When vanadium replacing zirconium in monoclinic zirconia (charge 0, spin 1/2, about C1 symmetry, nucleus: Zr with 7 O at 2.04 to 2.29 Å, 3.15 Å from the atom with the most spin) is calculated with PBEsol on HSE06 geometries (remark: hardly checked against measurements for such a metal; the isotropic part lacks core polarization), the axial ⁹¹Zr hyperfine coupling b (A∥ = a + 2b) is -1.20 MHz. When tantalum replacing hafnium paired with magnesium replacing hafnium in ordered Hf0.5Zr0.5O2 (space group Pc) (polar orthorhombic phase, Hf and Zr in alternate (001) planes, charge 0, spin 1/2, about C1 symmetry, nucleus: Zr with 7 O at 2.02 to 2.28 Å, 2.28 Å from the atom with the most spin) is calculated with PBEsol on HSE06 geometries (remark: the isotropic part lacks core polarization), the axial ⁹¹Zr hyperfine coupling b (A∥ = a + 2b) is 0.00 MHz.